DFT results

We ran DFT (r2SCAN) on an O atom (bonded to 1 In and 3 Zn; 3.40 Å from the defect) at an O vacancy with one H 3.0 Å away (charge -1; as H on metal; the missing O was bonded to 1 In and 3 Zn; the metals nearest to the vacant site are Zn at 1.4 Å, Zn at 1.5 Å, In at 2.1 Å, Zn at 2.5 Å and Zn at 3.2 Å) in amorphous In-Zn oxide (In:Zn = 1:3) (remark: not checked against measurements; a learned potential made the glass; it may ionize in a larger cell; metals trap two of the electrons, and in HSE06 such forms are almost never as stable as charge +1; without the cell's charged background, about 0.2 eV higher per unit of positive charge; with the core hole its sign may differ) and found that its initial-state O 1s binding-energy shift (relative to its element's mean in the defect-free film) is -0.06 eV and its initial-state O 1s binding-energy shift (relative to the same atom without the defect) is -0.02 eV. We ran r²SCAN+rVV10//rev-vdW-DF2 on the reaction Si(CH3)2(OC(CH3)(CHC(CH3)(O)))* → Si(CH3)(OC(CH3)(CHC(CH3)(O)))* + CH3* on Cu(111) (remark: not checked against measurements) and found that its reaction energy (each species adsorbed separately) is 0.75 eV.